| Crystal | Symmetry | System | Functional | Remark | Result |
|---|---|---|---|---|---|
| CsKS | F-43m | - | GGA-PBEsol | doubtful | harmonic average of the effective mass of holes over crystal directions 2.173 m₀ |
| LuScSi2O7 | C2 | - | WC | - | harmonic average of the effective mass of holes over crystal directions 3.008 m₀ |
| Al6P5As | P3m1 | - | GGA-PBEsol | - | harmonic average of the effective mass of holes over crystal directions 0.380 m₀ |
| BiGe2SbTe5 | P3m1 | - | GGA-PBE | - | harmonic average of the effective mass of holes over crystal directions 0.058 m₀ |
| NaGaSe2 | I4/mcm | - | BLYP | - | harmonic average of the effective mass of holes over crystal directions 0.629 m₀ |
| HfSi5N8 | Pm | - | AM05 | - | harmonic average of the effective mass of holes over crystal directions 1.120 m₀ |
| BaAl2HfO6 | P4/mmm | pressure: 5 GPa | optB86b-vdW | doubtful | harmonic average of the effective mass of holes over crystal directions 1.868 m₀ |
| TeMoO6 | P4/mbm | - | LDA | doubtful: the gap is so narrow that the bands may be inverted | harmonic average of the effective mass of holes over crystal directions 1.657 m₀ |
| Zn2SiO4 | I-42m | - | PBE+U | - | harmonic average of the effective mass of holes over crystal directions 1.700 m₀ |
| InGa5N6 | Cm | under uniaxial strain of +3% in the [100] direction, other dimensions fixed | PBE+D3(BJ) | - | harmonic average of the effective mass of holes over crystal directions 0.342 m₀ |
| In2Al3P3As2 | R3m | biaxial ε∥ = +2.4%, (0001) plane | GGA-PBEsol | - | harmonic average of the effective mass of holes over crystal directions 0.292 m₀; strain energy 12.33 meV per atom; mean in-plane stress σ∥ (positive = tensile) 3.434 GPa |
| InScO3 | R3m | - | WC | - | harmonic average of the effective mass of holes over crystal directions 0.688 m₀ |